r2SCAN+rVV10 gives IrMnO4 (P2/m, no. 10) (remark: doubtful) a cell volume per atom of 11.1 Å³/atom.
r2SCAN gives Cs3FO4Se (I4/mcm, no. 140) a cell volume per atom of 22.5 Å³/atom.
CHGNet 0.3.0 (machine-learned potential) gives NTi2Zn MAX phase (-1% (0001) biaxial strain) a cell volume per atom of 13.1 Å³/atom.
SevenNet-l3i5 (machine-learned potential) gives Ba2CuPtZn6 (Fm-3m, no. 225) a cell volume per atom of 23.3 Å³/atom.
r2SCAN gives Al2Be8CoIr (P-4m2, no. 115) (under 3 GPa) a hole eff. mass (directional harmonic avg.) of 0.302 m0 and a median optical transition energy of 3.040 eV.
PBEsol predicts that GeSe2 (P3121, no. 152) (remark: doubtful: the cell is unstable against strain in DFT) has a second-order elastic constant C11 of 24.84 GPa, a second-order elastic constant C12 of 26.91 GPa, a second-order elastic constant C13 of 6.98 GPa, a second-order elastic constant C33 of 90.13 GPa and a second-order elastic constant C44 of 12.44 GPa.
PBEsol gives BrCl14P3 (I4/m, no. 87) ([110] axis strained uniaxially by -1%) a calculated minimum direct energy gap of 2.030 eV.
DD-PBE0 gives CdCl6CsIn (P312, no. 149) a calculated minimum direct energy gap of 6.789 eV.
SevenNet-0 (machine-learned potential) gives Ag2S3Si (P21/c, no. 14) (+1% (001) biaxial strain) a cell volume per atom of 22.7 Å³/atom.
HSE06 gives Ag3Co2Ir3 (Amm2, no. 38) (remark: doubtful: it includes the strain energy of another functional's geometry) a heat of formation of 0.26 eV atom⁻¹.
evGW@r2SCAN gives MoO8WZr (Cm, no. 8) (under 6 GPa) a calculated VBM–CBM gap of 5.38 eV.
r2SCAN predicts that BiCu2Sn (P-3m1, no. 164) (50% unlike-species pairs, P-3m1 ordering) has an electronic density of states near the Fermi level (within about 0.4 eV) of 0.370 states/eV per atom.